Calculated properties

Q: What does PBE0-D3(BJ)/SMD//B3LYP-D4 give for the aqueous cleavage of the Zr-O bond of Zr(OH)F2-OZr(OH)3 (a cluster model of ZrO2) by H2O2 (keeping its O-O bond) (3 further explicit waters, etchant at 1 mol/L, a path on which the metal first binds the new group) (remark: this method missed its lab check; includes the metal's uptake of water; the metal may hold too few waters; forms with a further bridge, which can be much lower, were left out)?
A: The Gibbs energy of the reactant complex relative to the separated reactants (25 °C) is -63.7 kJ/mol, the Gibbs energy of the first transition state relative to the separated reactants (Zr-O forms, 25 °C) is -41.8 kJ/mol, the Gibbs energy of the first intermediate relative to the separated reactants (with the bond whole and a new group other than water on the metal, 25 °C) is -65.0 kJ/mol, the Gibbs energy of the second intermediate relative to the separated reactants (with the bond whole and a new group other than water on the metal, 25 °C) is -81.9 kJ/mol, the Gibbs energy of the third transition state relative to the separated reactants (2 H transfers, 25 °C) is -42.6 kJ/mol and the Gibbs energy of the third intermediate relative to the separated reactants (with the bond whole and a new group other than water on the metal, 25 °C) is -96.9 kJ/mol.

Task: estimate the r²SCAN-D4/SMD//B3LYP-D4 result for H3PO4-assisted hydrolysis of the Si–Ge bond in the SiGe cluster model SiH3-GeH3 in aqueous solution (3 additional explicit water molecules, 1 M etchant, direct pathway without adduct formation) (remark: this method missed its lab check).
Answer: Gibbs energy of the reactant complex relative to the separated reactants (25 °C) 29.5 kJ/mol, Gibbs energy of the first transition state relative to the separated reactants (Si-O forms, Si-Ge breaks and H transfer, 25 °C) 115.5 kJ/mol, Gibbs energy of the intermediate relative to the separated reactants (with the bond broken and a new group on the center, 25 °C) 97.6 kJ/mol and Gibbs energy of the product complex relative to the separated reactants (25 °C) -28.5 kJ/mol

Q: What does r²SCAN-D4/SMD//B3LYP-D4 give for the aqueous cleavage of the Ge-Si bond of Ge(OH)F2-SiH3 (a cluster model of SiGe) by HF2⁻ (3 further explicit waters, etchant at 1 mol/L, associative path) (remark: this method missed its lab check)?
A: The Gibbs energy of the reactant complex relative to the separated reactants (25 °C) is 13.6 kJ/mol, the Gibbs energy of the first intermediate relative to the separated reactants (adduct, 25 °C) is -10.2 kJ/mol, the Gibbs energy of the second intermediate relative to the separated reactants (adduct, 25 °C) is 21.7 kJ/mol, the Gibbs energy of the third transition state relative to the separated reactants (Ge-Si breaks and H transfer, 25 °C) is 119.6 kJ/mol and the Gibbs energy of the product complex relative to the separated reactants (25 °C) is -33.8 kJ/mol.

Task: estimate the PBE0-D3(BJ)/SMD//B3LYP-D4 result for the aqueous cleavage of the Si-Si bond of SiF-Si at a corner of a ten-atom cage cut from silicon and capped with H, as on a (111) face (a cluster model of silicon) by acid hydrolysis with H3O⁺ (microsolvated by 3 extra waters, 1 mol/L etchant, associative route) (remark: this method missed its lab check; a structure keeps a stray imaginary mode; probably too high, as the hydronium must stay beside the bond).
Answer: Gibbs energy of the reactant complex relative to the separated reactants (25 °C) 32.9 kJ/mol

Task: estimate the r²SCAN-D4/SMD//B3LYP-D4 result for the aqueous cleavage of the Si-N bond of Si(NH2)(OH)2-NH2 (a cluster model of silicon nitride) by H2PO4⁻ (3 further explicit waters, etchant at 1 mol/L, associative path) (remark: this method missed its lab check).
Answer: Gibbs energy of the reactant complex relative to the separated reactants (25 °C) -4.9 kJ/mol, Gibbs energy of the first transition state relative to the separated reactants (Si-O forms, 25 °C) 16.9 kJ/mol, Gibbs energy of the first intermediate relative to the separated reactants (adduct, 25 °C) 10.3 kJ/mol, Gibbs energy of the second transition state relative to the separated reactants (H transfer, 25 °C) 8.4 kJ/mol, Gibbs energy of the second intermediate relative to the separated reactants (adduct, 25 °C) -35.0 kJ/mol and Gibbs energy of the third transition state relative to the separated reactants (Si-N breaks, 25 °C) -22.5 kJ/mol

Q: What does DLPNO-CCSD(T)/CBS//B3LYP-D4 plus ωB97M-V/SMD solvation give for HF2⁻ attack on the Si-B bond of the SiF3-BH3⁻ cluster, a model of B-doped Si, in water (microsolvated by 3 extra waters, 1 mol/L etchant, associative route) (remark: this method missed its lab check; continuum solvation is poor at so high a charge)?
A: The Gibbs energy of the reactant complex relative to the separated reactants (25 °C) is 38.6 kJ/mol, the Gibbs energy of the first transition state relative to the separated reactants (Si-F forms and H transfer, 25 °C) is 73.9 kJ/mol, the Gibbs energy of the first intermediate relative to the separated reactants (adduct, 25 °C) is 70.1 kJ/mol, the Gibbs energy of the second transition state relative to the separated reactants (H transfer, 25 °C) is 111.7 kJ/mol, the Gibbs energy of the second intermediate relative to the separated reactants (adduct, 25 °C) is 7.0 kJ/mol and the Gibbs energy of the third transition state relative to the separated reactants (Si-B breaks, 25 °C) is 34.6 kJ/mol.

Task: estimate the DLPNO-CCSD(T)/CBS//B3LYP-D4 plus ωB97M-V/SMD solvation result for the wet-etch step in which HF in water breaks the Ge-Si bond of the SiGe cluster model Ge(SiH3)(OH)2-SiH3 (no extra explicit H2O, [etchant] = 1 M, direct route, no adduct) (remark: this method missed its lab check).
Answer: Gibbs energy of the reactant complex relative to the separated reactants (25 °C) 1.9 kJ/mol, Gibbs energy of the transition state relative to the separated reactants (Ge-F forms, Ge-Si breaks and H transfer, 25 °C) 191.4 kJ/mol and Gibbs energy of the product complex relative to the separated reactants (25 °C) -39.1 kJ/mol

Q: What does ωB97M-V/C-PCM//B3LYP-D4 give for H2F3⁻ attack on a Si(OH)2F-OSi(OH)3 cluster representing SiO2 with Si–O bond rupture in aqueous medium (microsolvated by 3 extra waters, 1 mol/L etchant, associative route) (remark: this method missed its lab check)?
A: The Gibbs energy of the reactant complex relative to the separated reactants (25 °C) is 3.5 kJ/mol.

Q: What does ωB97M-V/C-PCM//B3LYP-D4 give for the Hf-O hydrolysis step in acidic wet etching of HfO2 (modeled by the Hf(OH)3-OHf(OH)3 cluster) with aqueous H3O⁺ (with 2 extra water molecules treated explicitly, 1 mol L⁻¹ etchant, via hydrolysis) (remark: this method missed its lab check; includes the metal's uptake of water; the metal may hold too few waters; forms with a further bridge, which can be much lower, were left out)?
A: The Gibbs energy of the reactant complex relative to the separated reactants (25 °C) is -148.6 kJ/mol, the Gibbs energy of the transition state relative to the separated reactants (Hf-O breaks, 25 °C) is -88.9 kJ/mol and the Gibbs energy of the product complex relative to the separated reactants (25 °C) is -86.5 kJ/mol.

Task: estimate the ωB97M-V/C-PCM//B3LYP-D4 result for the acid (H3O⁺) hydrolysis of the Sc–O bond of the Sc silicate cluster model Sc(OH)2(H2O)–OSi(OH)3 in water (with 3 extra water molecules treated explicitly, 1 mol L⁻¹ etchant, via hydrolysis) (remark: this method missed its lab check; includes the metal's uptake of water; the metal may hold too few waters; forms with a further bridge, which can be much lower, were left out).
Answer: Gibbs energy of the reactant complex relative to the separated reactants (25 °C) -99.5 kJ/mol, Gibbs energy of the transition state relative to the separated reactants (Sc-O breaks, 25 °C) -35.0 kJ/mol and Gibbs energy of the product complex relative to the separated reactants (25 °C) -78.9 kJ/mol

Task: estimate the PBE0-D3(BJ)/SMD//B3LYP-D4 result for HF2⁻/NH4⁺ attack on the Si–O bond of Si(NH2)(OH)2–OSiH3 (SiON cluster model) in water (3 extra explicit H2O, [preassociated etchant] = 1 M, associative mechanism) (remark: this method missed its lab check).
Answer: Gibbs energy of the reactant complex relative to the separated reactants (25 °C) -2.7 kJ/mol, Gibbs energy of the first transition state relative to the separated reactants (Si-F forms, 25 °C) 19.4 kJ/mol, Gibbs energy of the first intermediate relative to the separated reactants (adduct, 25 °C) -30.6 kJ/mol, Gibbs energy of the second transition state relative to the separated reactants (Si-F forms, 25 °C) 22.8 kJ/mol, Gibbs energy of the second intermediate relative to the separated reactants (adduct, 25 °C) -17.1 kJ/mol and Gibbs energy of the third transition state relative to the separated reactants (Si-O breaks, 25 °C) 32.8 kJ/mol

Q: What does ωB97M-V/C-PCM//B3LYP-D4 give for the wet-etch step in which HCl in water breaks the Al-N bond of the AlN cluster model AlCl2(H2O)-NH2 (3 additional explicit water molecules, 1 M preassociated etchant, incoming ligand binds to the metal first) (remark: this method missed its lab check; includes the metal's uptake of water; the metal may hold too few waters)?
A: The Gibbs energy of the reactant complex relative to the separated reactants (25 °C) is -59.8 kJ/mol, the Gibbs energy of the first transition state relative to the separated reactants (Al-Cl forms, 25 °C) is -15.4 kJ/mol, the Gibbs energy of the intermediate relative to the separated reactants (with the bond whole and a new group other than water on the metal, 25 °C) is -39.1 kJ/mol, the Gibbs energy of the second transition state relative to the separated reactants (Al-N breaks and H transfer, 25 °C) is 24.1 kJ/mol and the Gibbs energy of the product complex relative to the separated reactants (25 °C) is -33.0 kJ/mol.

Task: estimate the r²SCAN-D4/SMD//B3LYP-D4 result for the wet-etch step in which H3PO4 in water breaks the Si-O bond of the SiO2 cluster model SiF3-OSiH3 (microsolvated by 4 extra waters, 1 mol/L etchant, associative route) (remark: this method missed its lab check).
Answer: Gibbs energy of the reactant complex relative to the separated reactants (25 °C) 16.6 kJ/mol, Gibbs energy of the first transition state relative to the separated reactants (Si-O forms, 25 °C) 18.2 kJ/mol, Gibbs energy of the first intermediate relative to the separated reactants (adduct, 25 °C) -5.0 kJ/mol, Gibbs energy of the second transition state relative to the separated reactants (Si-O forms, 25 °C) 28.8 kJ/mol, Gibbs energy of the second intermediate relative to the separated reactants (adduct, 25 °C) 3.3 kJ/mol and Gibbs energy of the third intermediate relative to the separated reactants (adduct, 25 °C) 14.1 kJ/mol

Q: What does ωB97M-V/SMD//B3LYP-D4 give for the cleavage of the Si–O bond by aqueous F⁻ in the Si(OSiH3)F2-OSiH3 cluster model of SiO2 (microsolvated by 4 extra waters, 1 mol/L etchant, associative route) (remark: this method missed its lab check)?
A: The Gibbs energy of the reactant complex relative to the separated reactants (25 °C) is 13.3 kJ/mol, the Gibbs energy of the first transition state relative to the separated reactants (Si-F forms, 25 °C) is 13.4 kJ/mol, the Gibbs energy of the first intermediate relative to the separated reactants (adduct, 25 °C) is -12.5 kJ/mol, the Gibbs energy of the second transition state relative to the separated reactants (Si-O forms, 25 °C) is 8.4 kJ/mol, the Gibbs energy of the second intermediate relative to the separated reactants (adduct, 25 °C) is -1.5 kJ/mol and the Gibbs energy of the third transition state relative to the separated reactants (3 H transfers, 25 °C) is 37.3 kJ/mol.

Q: What does r²SCAN-D4/SMD//B3LYP-D4 give for the SiF3–SbH2 cluster model of Sb-doped silicon with its Si–Sb bond cleaved by HF2⁻ in aqueous solution (microsolvated by 3 extra waters, 1 mol/L etchant, associative route) (remark: this method missed its lab check)?
A: The Gibbs energy of the reactant complex relative to the separated reactants (25 °C) is 25.4 kJ/mol, the Gibbs energy of the first transition state relative to the separated reactants (Si-F forms, 25 °C) is 26.7 kJ/mol, the Gibbs energy of the first intermediate relative to the separated reactants (adduct, 25 °C) is -13.1 kJ/mol, the Gibbs energy of the second transition state relative to the separated reactants (Si-F forms and H transfer, 25 °C) is 4.6 kJ/mol, the Gibbs energy of the second intermediate relative to the separated reactants (adduct, 25 °C) is -13.5 kJ/mol and the Gibbs energy of the third intermediate relative to the separated reactants (with the bond broken and a new group on the center, 25 °C) is -22.8 kJ/mol.

Q: What does PBE0-D3(BJ)/SMD//B3LYP-D4 give for the aqueous oxidation of the Ge-Ge bond of GeH3-GeH3 (a cluster model of germanium) by H2O2 with HF (3 extra explicit H2O, preassociated etchant at 1 mol/L, concerted oxidation) (remark: this method missed its lab check)?
A: The Gibbs energy of the reactant complex relative to the separated reactants (25 °C) is 21.5 kJ/mol, the Gibbs energy of the transition state relative to the separated reactants (2 Ge-O bonds form, Ge-Ge breaks, O-O breaks and H transfer, 25 °C) is 145.9 kJ/mol and the Gibbs energy of the product complex relative to the separated reactants (25 °C) is -327.6 kJ/mol.

Task: estimate the PBE0-D3(BJ)/SMD//B3LYP-D4 result for H3PO4-assisted hydrolysis of the Si–O bond in the SiGe cluster model SiH2(GeH3)-OH in aqueous solution (microsolvated by 3 extra waters, 1 mol/L etchant, associative route) (remark: this method missed its lab check).
Answer: Gibbs energy of the reactant complex relative to the separated reactants (25 °C) 12.7 kJ/mol, Gibbs energy of the intermediate relative to the separated reactants (adduct, 25 °C) 58.6 kJ/mol and Gibbs energy of the product complex relative to the separated reactants (25 °C) 11.7 kJ/mol

Q: What does PBE0-D3(BJ)/SMD//B3LYP-D4 give for the hydrolysis of the Ge-H bond of Ge(GeH3)(SiH3)2-H (SiGe cluster model) in water (direct pathway with no adduct intermediate, in pure water, 3 extra water molecules treated explicitly) (remark: this method missed its lab check)?
A: The Gibbs energy of the reactant complex relative to the separated reactants (25 °C) is 20.0 kJ/mol, the Gibbs energy of the transition state relative to the separated reactants (Ge-O forms, Ge-H breaks and H transfer, 25 °C) is 184.1 kJ/mol and the Gibbs energy of the product complex relative to the separated reactants (25 °C) is 32.9 kJ/mol.

Q: What does r²SCAN-D4/SMD//B3LYP-D4 give for the wet-etch step in which HF in water breaks the Zr-O bond of the ZrO2 cluster model Zr(OH)3-OZr(OH)3 (plus 6 explicit H2O, etchant conc. 1 M, route beginning with attachment of the incoming group to the metal) (remark: this method missed its lab check; includes the metal's uptake of water; the metal may hold too few waters; forms with a further bridge, which can be much lower, were left out)?
A: The Gibbs energy of the reactant complex relative to the separated reactants (25 °C) is -103.9 kJ/mol, the Gibbs energy of the first transition state relative to the separated reactants (Zr-F forms, 25 °C) is -75.3 kJ/mol, the Gibbs energy of the first intermediate relative to the separated reactants (with the bond whole and a new group other than water on the metal, 25 °C) is -126.1 kJ/mol, the Gibbs energy of the second transition state relative to the separated reactants (2 H transfers, 25 °C) is -111.0 kJ/mol, the Gibbs energy of the second intermediate relative to the separated reactants (with the bond whole and a new group other than water on the metal, 25 °C) is -129.9 kJ/mol and the Gibbs energy of the third transition state relative to the separated reactants (2 H transfers, 25 °C) is -95.6 kJ/mol.

Task: estimate the r²SCAN-D4/SMD//B3LYP-D4 result for the wet-etch step in which H3PO4 in water breaks the Si-O bond of the SiO2 cluster model Si(OSiH3)(OH)2-OSiH3 (no extra explicit H2O, [etchant] = 1 M, associative mechanism) (remark: this method missed its lab check).
Answer: Gibbs energy of the reactant complex relative to the separated reactants (25 °C) 12.0 kJ/mol, Gibbs energy of the first transition state relative to the separated reactants (Si-O forms and H transfer, 25 °C) 72.6 kJ/mol, Gibbs energy of the intermediate relative to the separated reactants (adduct, 25 °C) 63.8 kJ/mol and Gibbs energy of the product complex relative to the separated reactants (25 °C) 22.3 kJ/mol

Task: estimate the ωB97M-V/SMD//B3LYP-D4 result for aqueous-phase OH⁻ attack cleaving the Zr–N linkage of the Zr(OH)3-NHZr(OH)3 cluster representing an oxidized zirconium nitride surface (with 3 extra water molecules treated explicitly, 1 mol L⁻¹ etchant, via hydrolysis) (remark: this method missed its lab check; includes the metal's uptake of water; the metal may hold too few waters; forms with a further bridge, which can be much lower, were left out).
Answer: Gibbs energy of the reactant complex relative to the separated reactants (25 °C) -188.8 kJ/mol, Gibbs energy of the transition state relative to the separated reactants (Zr-N breaks, 25 °C) -130.9 kJ/mol and Gibbs energy of the product complex relative to the separated reactants (25 °C) -219.8 kJ/mol

Task: estimate the PBE0-D3(BJ)/SMD//B3LYP-D4 result for the aqueous cleavage of the Si-Si bond of Si(SiH3)(OH)2-SiH3 (a cluster model of silicon) by water (2 further explicit waters, in pure water, direct path with no adduct) (remark: this method missed its lab check).
Answer: Gibbs energy of the reactant complex relative to the separated reactants (25 °C) 4.5 kJ/mol, Gibbs energy of the first transition state relative to the separated reactants (Si-O forms and Si-Si breaks, 25 °C) 96.1 kJ/mol, Gibbs energy of the intermediate relative to the separated reactants (with the bond broken and a new group on the center, 25 °C) 83.1 kJ/mol, Gibbs energy of the second transition state relative to the separated reactants (H transfer, 25 °C) 84.9 kJ/mol and Gibbs energy of the product complex relative to the separated reactants (25 °C) -79.5 kJ/mol

Task: estimate the r²SCAN-D4/SMD//B3LYP-D4 result for the aqueous cleavage of the Zn-O bond of Zn(OH)(H2O)2-OSn(OH)3 (a cluster model of an oxide of In, Ga, Zn or Sn, such as IGZO or ITO) by water (3 further explicit waters, in pure water, hydrolysis) (remark: this method missed its lab check; includes the metal's uptake of water; the metal may hold too few waters; forms with a further bridge, which can be much lower, were left out).
Answer: Gibbs energy of the reactant complex relative to the separated reactants (25 °C) -111.9 kJ/mol, Gibbs energy of the transition state relative to the separated reactants (Zn-O breaks, 25 °C) -78.1 kJ/mol and Gibbs energy of the product complex relative to the separated reactants (25 °C) -81.8 kJ/mol

Task: estimate the LC-ωPBE-D3(BJ)/SMD//B3LYP-D4 result for hydrolysis of Si(CH2CH2CF3)(CH3)2-OSiH3 at the Si-O bond by H2O with H3PO4 as helper, in water (cluster model of a silylated oxide or low-k film) (3 additional explicit water molecules, 1 M etchant, direct pathway without adduct formation) (remark: this method missed its lab check).
Answer: Gibbs energy of the reactant complex relative to the separated reactants (25 °C) 23.0 kJ/mol, Gibbs energy of the transition state relative to the separated reactants (Si-O forms, Si-O breaks and 2 H transfers, 25 °C) 104.2 kJ/mol and Gibbs energy of the product complex relative to the separated reactants (25 °C) 36.9 kJ/mol

Q: What does ωB97M-V/SMD//B3LYP-D4 give for the aqueous cleavage of the In-As bond of In(OH)2(H2O)-AsH2 (a cluster model of InAs) by water (4 further explicit waters, in pure water, hydrolysis) (remark: this method missed its lab check; includes the metal's uptake of water; the metal may hold too few waters)?
A: The Gibbs energy of the reactant complex relative to the separated reactants (25 °C) is -7.7 kJ/mol, the Gibbs energy of the first transition state relative to the separated reactants (H transfer, 25 °C) is 93.6 kJ/mol, the Gibbs energy of the intermediate relative to the separated reactants (with the bond whole and no new group other than water on the metal, 25 °C) is 39.2 kJ/mol and the Gibbs energy of the product complex relative to the separated reactants (25 °C) is 38.4 kJ/mol.

Q: What does LC-ωPBE-D3(BJ)/SMD//B3LYP-D4 give for hydrolytic cleavage of the Si-C linkage of SiF3-C6H5 by H3O⁺(aq) (cluster model, low-k film as deposited or plasma-treated) (microsolvated by 3 extra waters, 1 mol/L etchant, associative route) (remark: this method missed its lab check; probably too high, as the hydronium must stay beside the bond)?
A: The Gibbs energy of the reactant complex relative to the separated reactants (25 °C) is 35.2 kJ/mol, the Gibbs energy of the first transition state relative to the separated reactants (Si-O forms, 25 °C) is 62.4 kJ/mol, the Gibbs energy of the intermediate relative to the separated reactants (adduct, 25 °C) is 54.5 kJ/mol, the Gibbs energy of the second transition state relative to the separated reactants (Si-C breaks and 2 H transfers, 25 °C) is 146.9 kJ/mol and the Gibbs energy of the product complex relative to the separated reactants (25 °C) is -40.7 kJ/mol.

Task: estimate the ωB97M-V/SMD//B3LYP-D4 result for the aqueous oxidation of the Si-H bond of Si(OSiH3)2(SiH3)-H (a cluster model of silicon's native oxide) by H2O2 with HF (3 further explicit waters, etchant at 1 mol/L, its parts already together, multistep oxidation) (remark: this method missed its lab check).
Answer: Gibbs energy of the reactant complex relative to the separated reactants (25 °C) 33.9 kJ/mol, Gibbs energy of the intermediate relative to the separated reactants (adduct, 25 °C) 68.6 kJ/mol, Gibbs energy of the second transition state relative to the separated reactants (H-O forms, Si-H breaks, O-O breaks and H transfer, 25 °C) 130.0 kJ/mol and Gibbs energy of the product complex relative to the separated reactants (25 °C) -434.4 kJ/mol

Task: estimate the ωB97M-V/C-PCM//B3LYP-D4 result for In–N bond cleavage in [In(OH)3–NH2]⁻ (a cluster model of InN in alkaline solution) by aqueous HF2⁻ (plus 3 explicit H2O, etchant conc. 1 M, route beginning with attachment of the incoming group to the metal) (remark: this method missed its lab check; continuum solvation is poor at so high a charge; includes the metal's uptake of water; the metal may hold too few waters).
Answer: Gibbs energy of the reactant complex relative to the separated reactants (25 °C) -46.7 kJ/mol and Gibbs energy of the first intermediate relative to the separated reactants (with the bond whole and a new group other than water on the metal, 25 °C) -65.0 kJ/mol

Task: estimate the ωB97M-V/C-PCM//B3LYP-D4 result for the aqueous cleavage of the Sn-O bond of Sn(CH3)(OH)2-OSn(OH)2CH3 (a cluster model of a tin-oxo resist) by acetic acid (3 further explicit waters, etchant at 1 mol/L, a path on which the metal first binds the new group) (remark: this method missed its lab check; includes the metal's uptake of water; the metal may hold too few waters; forms with a further bridge, which can be much lower, were left out).
Answer: Gibbs energy of the reactant complex relative to the separated reactants (25 °C) -39.7 kJ/mol and Gibbs energy of the intermediate relative to the separated reactants (with the bond whole and a new group other than water on the metal, 25 °C) -51.2 kJ/mol

Task: estimate the LC-ωPBE-D3(BJ)/SMD//B3LYP-D4 result for the reaction in water in which HO2⁻ retains its O–O bond while cleaving the Si–N bond of a Si(CH3)3-NHSiH3 cluster used to model SiCN (3 additional explicit water molecules, 1 M etchant, direct pathway without adduct formation) (remark: this method missed its lab check).
Answer: Gibbs energy of the reactant complex relative to the separated reactants (25 °C) 26.4 kJ/mol, Gibbs energy of the transition state relative to the separated reactants (Si-O forms, Si-N breaks and H transfer, 25 °C) 87.6 kJ/mol and Gibbs energy of the product complex relative to the separated reactants (25 °C) 0.3 kJ/mol

Task: estimate the ωB97M-V/SMD//B3LYP-D4 result for the aqueous oxidation of the Si-Ge bond of Si(OH)3-GeH3 (a cluster model of SiGe) by H2O2 with NH3 (3 further explicit waters, etchant at 1 mol/L, its parts already together, multistep oxidation) (remark: this method missed its lab check).
Answer: Gibbs energy of the reactant complex relative to the separated reactants (25 °C) 19.6 kJ/mol, Gibbs energy of the first transition state relative to the separated reactants (Si-O forms, 25 °C) 48.8 kJ/mol, Gibbs energy of the intermediate relative to the separated reactants (adduct, 25 °C) 35.3 kJ/mol, Gibbs energy of the second transition state relative to the separated reactants (Ge-O forms, Si-Ge breaks, O-O breaks and H transfer, 25 °C) 55.5 kJ/mol and Gibbs energy of the product complex relative to the separated reactants (25 °C) -445.4 kJ/mol

Task: estimate the ωB97M-V/C-PCM//B3LYP-D4 result for the aqueous oxidation of the In-As bond of In(OH)2(H2O)-AsH2 (a cluster model of InAs) by H2O2 (2 further explicit waters, etchant at 1 mol/L, multistep oxidation) (remark: this method missed its lab check; includes the metal's uptake of water; the metal may hold too few waters).
Answer: Gibbs energy of the reactant complex relative to the separated reactants (25 °C) -17.1 kJ/mol, Gibbs energy of the first transition state relative to the separated reactants (In-O forms and H transfer, 25 °C) 25.4 kJ/mol, Gibbs energy of the intermediate relative to the separated reactants (with the bond whole and a new group other than water on the metal, 25 °C) -18.9 kJ/mol and Gibbs energy of the product complex relative to the separated reactants (25 °C) -273.1 kJ/mol